near-interfacial V_O defect with one N atom added, a-SiO2 on a-InGaZnO4, model #2, 0.5 angstroms inside the InGaZnO4 (amorphous) from interface 2 / TASK (remark: one site in one model; a metastable level in HSE06; the glass itself may hold the carrier; includes a wider rearrangement of the stack; the same calculation in HSE06 missed its lab check) / transition level above valence band of amorphous InGaZnO4 (+4/+3): 0.02 eV
N on O's site with added H near the interface of amorphous Al2O3 on amorphous InGaZnO4, 6.5 Å into the amorphous InGaZnO4 from interface 1 / TASK (remark: one site in one model; a metastable level in HSE06; the glass itself may hold the carrier; the passivant doesn't stay bonded at the defect; the same calculation in HSE06 missed its lab check) / transition level above valence band of amorphous InGaZnO4 (+1/0): 0.09 eV